1. Sc2Pd2Pb in P4/mbm, +3% biaxial strain in the (110) plane: HSE06 (remark: doubtful) E(ε) − E(0) 14.95 meV/atom
2. Ag3Pd3CaSr2Ba3 in C2, -2% biaxial strain in the (100) plane: MACE-MPA-0 (machine-learned potential) E(ε) − E(0) 4.624 meV/atom, ⟨σ∥⟩ (tension positive) -1.223 GPa
3. NiPtHf2Si4 in Pm, +1.5% biaxial strain in the (001) plane, other dimensions held: PET-OMat-S (machine-learned potential) E(ε) − E(0) 7.267 meV/atom, ⟨σ∥⟩ (tension positive) 4.866 GPa
4. In5Au6 in C2/m, -4.5% uniaxial strain along [100]: SevenNet-l3i5 (machine-learned potential) E(ε) − E(0) 2.280 meV/atom, uniaxial stress (tension positive) -0.633 GPa
5. MnFe2 in C2/m, +3% uniaxial strain along [010], other dimensions held: PET-OMat-S (machine-learned potential) E(ε) − E(0) 5.975 meV/atom, uniaxial stress (tension positive) 5.050 GPa
6. HfScNO2 in I212121, +2% biaxial strain in the (001) plane: MACE-MPA-0 (machine-learned potential) E(ε) − E(0) 11.91 meV/atom, ⟨σ∥⟩ (tension positive) 7.567 GPa
7. AgEuTeF in P4/nmm, -1.5% uniaxial strain along [110]: MACE-MPA-0 (machine-learned potential) E(ε) − E(0) 0.963 meV/atom, uniaxial stress (tension positive) -0.913 GPa
8. Sr3BaO3 in Imm2, -1% biaxial strain in the (001) plane: GGA-PBEsol E(ε) − E(0) 0.655 meV/atom, ⟨σ∥⟩ (tension positive) -0.352 GPa